Computed values

Crystal	Symmetry	Theory	Dimensionless e-ph coupling constant
Ca2Ti2P2H	I4/mmm	linear response in PBEsol	0.31
AgAu	P-6m2	linear response in PBEsol	0.19
Zr2TiTaP2	Immm	linear response in PBEsol	0.33
Mg3Ir2H5	Cm	linear response in PBEsol	0.34
LiN	Pmmm	linear response in PBEsol	0.29
Ir2BeSi	Fm-3m	linear response in r2SCAN	0.30
CaRh2P2	I4/mmm	linear response in PBEsol	0.49
Sr3Ca	Pm-3m	linear response in PBEsol	0.14